Simulation summary

Calculations on trigonal GaBN2 (P3m1, no. 156) with LDA yield an electron band mass of 0.40 m_e. Calculations on rhombohedral lanthanum aluminium oxide (+2.25% uniaxial strain along [11-20]) with r²SCAN yield an electron band mass of 0.66 m_e. With rev-vdW-DF2, we obtain for orthorhombic lead zirconate titanate 50/50 (Pb2ZrTiO6) (Pmm2, no. 25) (-1.5% biaxial strain in the (001) plane) (remark: doubtful) an electron band mass of 1.09 m_e. With GGA-PBEsol, we obtain for orthorhombic lithium gallium diselenide (LiGaSe2) (Ima2, no. 46) (remark: doubtful: the gap is so narrow that the bands may be inverted) an electron band mass of 0.12 m_e. Calculations on tetragonal RbPb2Cl5 (rubidium lead chloride) (I4/mcm, no. 140) (at 3 GPa) with GLLB-SC yield an electron band mass of 0.55 m_e. With GGA-PBEsol, we obtain for monoclinic ScYSi2O7 (C2, no. 5) (+3.6% biaxial strain in the (001) plane) (remark: doubtful) an electron band mass of 0.89 m_e. With GGA-PBE, we obtain for orthorhombic tritantalum pentanitride (Ta3N5) (Cmcm, no. 63) (-3.6% biaxial strain in the (001) plane, other dimensions held) an electron band mass of 0.35 m_e. With GGA-PBEsol, we obtain for ScCu3In2O6 (C2/m) (+1.5% uniaxial strain along [010]) an electron band mass of 0.55 m_e. With rev-vdW-DF2, we obtain for orthorhombic indium monoiodide (InI) (Cmcm, no. 63) (+1.6% uniaxial strain along [010], other dimensions held) an electron band mass of 0.23 m_e. With LDA, we obtain for Li2TaNbO6 (C2) (+2% biaxial strain in the (100) plane, other dimensions held) (remark: doubtful) an electron band mass of 3.38 m_e. Calculations on rhombohedral GaAl6N7 (gallium aluminum nitride) (R3m, no. 160) (+3% biaxial strain in the (0001) plane) with GGA-PBEsol yield an electron band mass of 0.38 m_e. Calculations on monoclinic magnesium metagermanate (MgGeO3) (C2/m, no. 12) with GLLB-SC yield an electron band mass of 0.42 m_e. Calculations on cubic tritin tetranitride (Sn3N4) (I-43d, no. 220) with GGA-PBEsol yield an electron band mass of 0.10 m_e. Calculations on cubic cesium trichlorogermanate (CsGeCl3) (Pm-3m, no. 221) (on the lattice of CsGeBr3) with SCAN yield an electron band mass of 0.25 m_e. With GGA-PBE, we obtain for rhombohedral CuBiF4 (copper bismuth fluoride) (R-3m, no. 166) (at 5 GPa) (remark: doubtful) an electron band mass of 1.02 m_e. With GGA-PBE, we obtain for monoclinic Ge3Si3N8 (C2, no. 5) an electron band mass of 0.39 m_e.